With r2SCAN+rVV10, we obtain for single Cs atom on free-standing ML 1H-WSe2 with an in-plane Se divacancy, both vacancies in the top face at adjacent sites (at the site where it settles coming from above, 79 atoms per repeat unit of the sheet) an absolute HOMO level on the vacuum scale, atom side of -3.89 eV and an E_LUMO − E_vac (atom side) of -3.42 eV.

Calculations on single Pt atom on suspended 1H-MoS2 monolayer with a nearest opposite-face pair of S vacancies at 4% biaxial tension (initial adsorption site, periodic layer of 79 atoms per supercell) with r2SCAN+rVV10 yield an absolute HOMO level on the vacuum scale, atom side of -5.75 eV and an E_LUMO − E_vac (atom side) of -5.07 eV.